{"formula": "ZrHfSr₂O₆", "sg": "No. 87", "xc": "LAK", "remark": "doubtful: it includes the strain energy of another functional's geometry", "formation energy [eV/atom]": -3.71}
{"formula": "TlNa", "sg": "No. 221", "xc": "PBE+D3(BJ)", "D(E) averaged from about 0.2 eV below to about 0.2 eV above E_F [states/eV per atom]": 0.535, "average Fermi velocity [10⁵ m/s]": 9.717}